DFT results

At the HSE06 on r²SCAN geometries level, an excess Sn atom in non-crystalline In$_{2}$O$_{3}$ (midgap Fermi level) (remark: not checked against measurements; a learned potential made the glass; the cell was lower at charge +3, which isn't counted) shows a preferred charge state of 4 e.
At the DD-PBE0 on r²SCAN geometries level, an excess Mg atom in non-crystalline ZrSiO$_{4}$ (midgap Fermi level) (remark: not checked against measurements; a learned potential made the glass) shows a preferred charge state of 2 e.
At the PBEsol on r²SCAN geometries level, an interstitial Rh atom in hydrogenated amorphous silicon containing 10 at.% hydrogen (midgap Fermi level) (remark: not checked against measurements; a learned potential made the glass; no lower charge was tried) shows a preferred charge state of 1 e.
According to HSE06 on r²SCAN geometries, Mg interstitial at the perfect screw dislocation in BN (F-43m) (b = 1/2⟨110⟩, ξ ∥ ⟨110⟩, lowest-energy core among those found, 10.2 Å of line per defect) (remark: not checked against measurements) has a most stable charge state at the dislocation core with the Fermi level at mid-gap of 0.00 e, an equilibrium charge state q in the bulk for E$_{F}$ = E$_{VBM}$ + E$_{g}$/2 of 2 e, a (+1/0) transition level above the bulk valence band maximum for the defect at the dislocation core of 2.37 eV, a (0/-1) transition level above the bulk valence band maximum for the defect at the dislocation core of 3.77 eV, a (-1/-2) transition level above the bulk valence band maximum for the defect at the dislocation core of 3.79 eV and an ε(+2/0) − E$_{VBM}$ in the bulk of 2.90 eV.
At the PBEsol on r²SCAN geometries level, an excess Ga atom in non-crystalline Ta$_{2}$O$_{5}$ (midgap Fermi level) (remark: not checked against measurements; a learned potential made the glass) shows a preferred charge state of 3 e.
According to PBEsol on r²SCAN geometries, an excess Ge atom in non-crystalline ZrO$_{2}$ (midgap Fermi level) (remark: not checked against measurements; a learned potential made the glass) has a preferred charge state of 4 e.
According to DD-PBE0 on r²SCAN geometries, an extra Ti atom in amorphous Si2N2O (Fermi level at mid-gap) (remark: not checked against measurements; a learned potential made the glass; the guest binds to a flaw of the glass in some cells) has a preferred charge state of 1 e.
According to PBEsol on r²SCAN geometries, an extra Nb atom in hydrogenated amorphous silicon carbonitride (SiCN:H) with 39% H (Fermi level at mid-gap) (remark: not checked against measurements; the glass is a bond-switching model; no lower charge was tried) has a preferred charge state of 0.00 e.